DFT results

Cd4Se3S (Pmn21), (110) surface by DFT-r2SCAN -> surface formation energy 0.34 J/m2
CaSiN2 (P212121), (110) surface by DFT-r2SCAN -> surface formation energy 1.67 J/m2
(211) Ni4SiB surface (P4/nbm), without spin polarization by DFT-r2SCAN -> surface formation energy 2.15 J/m2
(100) LiHf2S4 surface (Fd-3m) by r2SCAN+rVV10 -> surface formation energy 0.74 J/m2
(310) NF3 surface (I-43m) by r2SCAN+rVV10 -> surface formation energy 0.04 J/m2
(114) TiW3 surface (Immm) by DFT-r2SCAN -> surface formation energy 3.40 J/m2
(101) WRuB6 surface (Imm2) by DFT-r2SCAN -> surface formation energy 2.98 J/m2
(012) VSi2 surface (F222) by DFT-r2SCAN -> surface formation energy 2.13 J/m2